{"compound": "ScHf2Nb", "space_group": "Pmm2", "method": "GGA-PBEsol", "remark": "doubtful: it includes the strain energy of another functional's geometry", "E_form [eV per atom]": 0.11}
{"compound": "trigonal Cd₂HgSeTe₂", "space_group": "P3m1, #156", "method": "SevenNet-l3i5 (machine-learned potential)", "E_form [eV per atom]": -0.41}
{"compound": "trigonal Zn₅HgS₆", "space_group": "P3m1, #156", "method": "GGA-PBE", "E_form [eV per atom]": -0.70}
{"compound": "orthorhombic GaAuH₄", "space_group": "Cmmm, #65", "method": "MACE-MPA-0 (machine-learned potential)", "remark": "doubtful: it includes the strain energy of another functional's geometry", "E_form [eV per atom]": 0.22}
{"compound": "tetragonal TiZrBa₂O₆", "space_group": "P4/mmm, #123", "method": "GGA-PBEsol", "remark": "doubtful: it includes the strain energy of another functional's geometry", "E_form [eV per atom]": -3.26}
{"compound": "Cs4Br3Cl", "space_group": "Im-3m", "method": "GGA-PBEsol", "E_form [eV per atom]": -1.92}
{"compound": "rhombohedral Bi₂MnTe₄", "space_group": "R-3m, #166", "method": "rev-vdW-DF2", "E_form [eV per atom]": -0.15}
{"compound": "monoclinic AlGa₂BN₄", "space_group": "Cm, #8", "method": "GGA-PBE", "remark": "doubtful: it includes the strain energy of another functional's geometry", "E_form [eV per atom]": -0.55}
{"compound": "tetragonal In₂NP", "space_group": "P4/mmm, #123", "method": "GGA-PBE", "remark": "doubtful: it includes the strain energy of another functional's geometry", "E_form [eV per atom]": 0.45}
{"compound": "Re2S3Se", "space_group": "P3m1", "method": "DFT-LDA", "remark": "doubtful: it includes the strain energy of another functional's geometry", "E_form [eV per atom]": -0.37}
{"compound": "Mn2SSe", "space_group": "P4mm", "method": "SevenNet-l3i5 (machine-learned potential)", "remark": "doubtful: it includes the strain energy of another functional's geometry", "E_form [eV per atom]": -0.45}
{"compound": "Mn2GaB", "space_group": "Pmn21", "method": "GGA-PBEsol", "E_form [eV per atom]": -0.08}
{"compound": "Mo6IrPt", "space_group": "Pm-3", "method": "PET-OMat-S (machine-learned potential)", "E_form [eV per atom]": -0.12}
{"compound": "monoclinic NbW₂Ge₂Si₄", "space_group": "C2/m, #12", "method": "PET-OMAD-S (machine-learned potential)", "E_form [eV per atom]": -0.36}
{"compound": "trigonal SnPbCu₂Se₅", "space_group": "P3m1, #156", "method": "rev-vdW-DF2", "E_form [eV per atom]": -0.19}
{"compound": "cubic perovskite MgAgF₃", "method": "PBE+D3(BJ)", "E_form [eV per atom]": -2.51}
{"compound": "monoclinic SnGeSiSe₆", "space_group": "P2, #3", "method": "GGA-PBE", "E_form [eV per atom]": -0.11}
{"compound": "monoclinic Sn₂Ca₂Se₃Te₃", "space_group": "Cm, #8", "method": "GGA-PBE", "E_form [eV per atom]": -0.80}
{"compound": "ZrMoS4", "space_group": "P-6m2", "method": "r²SCAN+D3(BJ)", "E_form [eV per atom]": -1.25}
{"compound": "orthorhombic NbTa₂SbO₁₀", "space_group": "Amm2, #38", "method": "r²SCAN+D3(BJ)", "remark": "doubtful: it includes the strain energy of another functional's geometry", "E_form [eV per atom]": -2.49}
{"compound": "tetragonal VSn₂O₄", "space_group": "P4₂/mbc, #135", "method": "PBE+U", "E_form [eV per atom]": -2.01}
{"compound": "tetragonal FeMgO₂", "space_group": "P4/mmm, #123", "method": "DFT-LDA", "remark": "doubtful: it includes the strain energy of another functional's geometry", "E_form [eV per atom]": -1.91}
{"compound": "rhombohedral SnCdS₂", "space_group": "R3m, #160", "method": "r²SCAN", "remark": "doubtful: it includes the strain energy of another functional's geometry", "E_form [eV per atom]": -0.41}
{"compound": "trigonal zinc silicon nitride (ZnSiN₂)", "space_group": "P3m1, #156", "method": "RPBE", "remark": "doubtful: it includes the strain energy of another functional's geometry", "E_form [eV per atom]": -0.30}